Calculated properties

We ran ωB97M-V//PBE0-D3(BJ) on the gas-phase reaction Mg(OEt)2 → Mg(OEt) + OEt (remark: not checked against measurements) and found that its enthalpy of bond dissociation at 298 K is 391.5 kJ/mol, its reaction Gibbs free energy at 298 K and 1 bar is 341 kJ/mol, its reaction Gibbs free energy at 500 K and 1 bar is 305 kJ/mol and its reaction Gibbs free energy at 700 K and 1 bar is 267 kJ/mol.